First-principles data

Calculations on a surface Hf atom (bonded to 6 O; 0.8 Å below the adsorbate-free surface's top heavy atom) beside intact adsorbed SiMe3Cl on bare monoclinic HfO2(001) (coverage 0.95 per nm²) with PBEsol ΔSCF on r2SCAN+rVV10 geometries (remark: its lab check passed, but had no case like this; the surface is metastable, as it has a lower form; its calibration, in a metal, may not carry over; at best metastable, as a reacted form is lower; a bond of the surface opens; less sure for a transition metal in a compound) yield an EB(Hf 4f7/2) (adsorbate-free surface E_vac = 0, calibrated to one experimental line) of 21.57 eV.